ZnCd2Mg3Te6 [P-4m2], point defect As_Te (site 2 of 3), 1 of 24 replaced
functional: r2SCAN+rVV10
remark: doubtful: it includes the strain energy of another functional's geometry
substitution energy: 1.86 eV

Al2ZnSc3 [P4/mmm], point defect Li_Zn, 1 of 4 replaced
functional: HSE06
substitution energy: 0.73 eV

hP12-tungsten diboride, point defect Bi_W, 1 of 16 replaced
functional: PBEsol
substitution energy: 7.43 eV

VRh3 [Pm-3m], Au substituting for Rh, 1 in 24
functional: rev-vdW-DF2
remark: doubtful: it includes the strain energy of another functional's geometry
substitution energy: 0.70 eV

La7Rh3 [P63mc], Co substituting for Rh, 1 in 12
functional: PBEsol
substitution energy: 1.30 eV

In3Al2AsSb4 [C2], Bi substituting for Sb (site 3 of 4), 1 in 12
functional: r2SCAN
substitution energy: 0.53 eV

KNaLaNbO5 [P4/nmm], Ru substituting for Nb, 1 in 4
functional: PET-OMat-S (machine-learned potential)
substitution energy: 6.74 eV

Sr2Ir3CuGe4 [C222], Si substituting for Ge (site 1 of 3), 1 in 12
functional: r2SCAN
substitution energy: -0.46 eV

Mo3TaS4Se4, point defect N_S (site 2 of 4) in a sheet, 1 of 12 replaced
functional: vdW-DF-C09
remark: doubtful: it includes the strain energy of another functional's geometry
substitution energy: 1.15 eV

WBa2O5 [Pnma], point defect Ag_W, 1 of 4 replaced
functional: optB88-vdW
remark: doubtful: it includes the strain energy of another functional's geometry
substitution energy: 12.56 eV

TiAl3-type Pt3V, point defect Si_V, 1 of 8 replaced
functional: HSE06
remark: doubtful
substitution energy: 1.17 eV

cubic STO, point defect Se_O, 1 of 24 replaced
functional: r2SCAN
remark: doubtful: the cell's symmetry or starting geometry may have kept it from a lower structure
substitution energy: 6.45 eV

Na2GeS3 [P2_1/c], point defect Te_S (5-fold site), 1 of 12 replaced
functional: r2SCAN
substitution energy: 0.90 eV

BaSbAs [P3m1], point defect Ni_As, 1 of 9 replaced
functional: r2SCAN
substitution energy: 0.46 eV

B2 ruthenium aluminide, point defect Re_Ru, 1 of 16 replaced
functional: HSE06
substitution energy: 1.36 eV

AgRhMg3 [C2/c], point defect In_Mg (next to 2 Ag, 9 Mg and 3 Rh), 1 of 18 replaced
functional: rev-vdW-DF2
remark: doubtful: it includes the strain energy of another functional's geometry
substitution energy: -0.21 eV